DFT results

clean (0001) surface of ruthenium, hexamethyldisilazane adsorbed, 1.01 nm² surface unit cell by r²SCAN+rVV10 → change in the cell's dipole moment on adsorption (positive if its positive end points outward) 0.62 e Å, change in work function on adsorption -1.12 eV, zero-point correction to the adsorption energy -0.06 eV, harmonic entropy of adsorption (250 °C, 1 bar) -182 J/(mol K)
the third transition state in the aqueous cleavage of the Si-N bond of Si(NHSiH3)2F-NHSiH3 (a cluster model of silicon nitride) by H2O2 (keeping its O-O bond), 3 further explicit waters, etchant at 1 mol/L, associative path; at this point: Si-N breaks by ωB97M-V/SMD//B3LYP-D4 → Si-N Wiberg bond order (bond to the leaving group) 0.17, intrinsic atomic orbital charge on the central Si 1.83 e, intrinsic atomic orbital charge on the leaving N -0.99 e
wurtzite GaN with Mg on 4.17% of the cation sites and Nb on 2.08% of the cation sites, stress-free, one quasi-random Ga45Mg2NbN48 cell, single domain by r²SCAN+rVV10 (remark: this method missed its lab check) → piezoelectric constant d33 3.1 pm/V, piezoelectric constant d31 -1.6 pm/V, piezoelectric constant d15 -3.3 pm/V, piezoelectric constant d33,f of a clamped film (along c) 2.29 pm/V
Si3H8* ⟶ SiH3SiHSiH3* + H* at the Ni-terminated (100) facet of δ-phase Ni2Si (lattice constants b < a < c) by r²SCAN+rVV10//rev-vdW-DF2 (remark: not checked against measurements; an adsorbate has partly split; a bond is so stretched that an adsorbate may be little more than its pieces) → reaction energy (each species adsorbed separately) -0.99 eV
the gas-phase dissociation GeF3Cl → GeF2Cl + F by B2GP-PLYP-D3(BJ)//ωB97X-D3(BJ) (remark: not checked against measurements) → bond dissociation energy at 0 K 5.23 eV
N substituting for Se in free-standing monolayer 1T-PtSe2 by HSE → most stable charge with Fermi level in mid gap 0.00 e, highest stable charge 0.00 e, lowest stable charge -1 e
reaction of HfF4 with Si2H6 to form Hf(SiH3)F3 and SiH3F in the gas phase by ωB97X-D3(BJ) → reaction entropy at 298 K and 1 bar 18.7 J/(mol K), zero-point contribution to the reaction enthalpy 1.1 kJ/mol
amorphous SiO2 on an amorphous InGaZnO4 substrate, Zn atom (bonded to 4 O at 1.90 to 2.05 Å; 2.4 Å from the defect's centre; 3.8 Å into the amorphous InGaZnO4 from the interface) at interstitial H (charge +1; 6.0 Å into the amorphous InGaZnO4 from the interface) in a stack by HSE06 ΔSCF (remark: atoms' shifts narrowly missed their lab check; one small model of the interface) → core-level Zn 2p binding-energy shift (relative to the mean line inside the amorphous InGaZnO4 without the defect) 0.42 eV
pyrite-type NiAs2 (Pa-3), r2SCAN structure by PBEsol + Boltzmann transport with a constant mean free path (remark: the same calculation in r2SCAN missed its lab check) → ordinary weak-field Hall coefficient at 295 K (negative if electron-like) 8.71 ×10⁻¹⁰ m³/C
Co (P6_3/mmc), freestanding 1.06 nm (10-10) film, 10 atomic layers, both surfaces Co-terminated and cleaved 0.71 Å above the next layer, T = 300 K, transport along [1-210] by GGA-PBEsol (remark: not checked against measurements) → ballistic conductance per width (Fermi level shifted by -0.2 eV) 16.9 G₀/nm, ballistic conductance per width (Fermi level shifted by -0.1 eV) 16.7 G₀/nm, ballistic conductance per width (Fermi level shifted by +0.1 eV) 16.5 G₀/nm, ballistic conductance per width (Fermi level shifted by +0.2 eV) 17.3 G₀/nm
a-Al2O3 with a surface OH coverage of 7.2 per nm², reaction [C2H3O2]* + Ru(EtCp)2 → EtCp* + [C2H3O2]Ru(EtCp)* (Ru(EtCp)2 = bis(ethylcyclopentadienyl)ruthenium) at a full inhibitor layer of acetic acid (bound by AcOH + OH* → C2H3O2* + H2O; 5.4 per nm²), less one molecule per cell,, 1.11 nm² surface unit cell by rev-vdW-DF2//r²SCAN+rVV10 (remark: not checked against measurements; from a constrained structure, not a true saddle; one patch of a glass that a learned potential made; the reference layer relaxed to a lower form; the slab has a lower form) → transition-state energy (relative to the separated reactants) 3.53 eV, activation barrier (from the adsorbed state) 4.32 eV
unsupported (001) nanosheet comprising 4 cationic layers of orthorhombic Pca21-Hf0.5Zr0.5O2, polar axis along c, alternating Hf and Zr planes, 1 OH⁻ adsorbed on the positive surface and 1 H⁺ on the negative surface per 26 Å² cell by r²SCAN+rVV10 (remark: not checked against measurements) → mean bond length in cation layer 1 (counted from the polarization's positive face) 2.085 Å, mean bond length in cation layer 2 (counted from the polarization's positive face) 2.142 Å, mean bond length in cation layer 3 (counted from the polarization's positive face) 2.138 Å, mean bond length in cation layer 4 (counted from the polarization's positive face) 2.100 Å